Crystal, Symmetry, System, Theory, Remark, ¹⁷⁷Hf principal hyperfine coupling constant (smallest in magnitude) [MHz], ¹⁷⁷Hf principal hyperfine coupling constant (middle by magnitude) [MHz], ¹⁷⁷Hf A-tensor eigenvalue of largest magnitude [MHz]
monoclinic hafnium dioxide, -, "(Ti_{Hf} + S_{O}) complex, charge -2, spin 1, on the O site with 3 Hf at a mean 2.08 Å, about C1 symmetry, nucleus: Hf with 6 O at 2.05 to 2.32 Å and 1 S at 2.36 Å, 4.42 Å from the atom with the most spin", hybrid DFT (HSE06), hardly checked against measurements for such a metal; the isotropic part lacks core polarization, 5.39, 5.90, 6.44
hafnium zirconate (HfZrO4), "Pc, #7", "(H_{i} + Ta_{Hf}) complex, polar orthorhombic phase, Hf and Zr in alternate (001) planes, charge +1, spin 1/2, about C1 symmetry, nucleus: Hf with 7 O at 2.08 to 2.21 Å and 1 H at 2.44 Å, 3.85 Å from the atom with the most spin", hybrid DFT (HSE06), hardly checked against measurements for such a metal; this charge is never the stable one; the isotropic part lacks core polarization, 3.25, 3.52, 4.54